Simulation summary

PBE+D3(BJ) run on TaNbS4 (P-6m2) (remark: doubtful) finished: electronic density of states near the Fermi level (within about 0.4 eV) = 0.647 states/eV per atom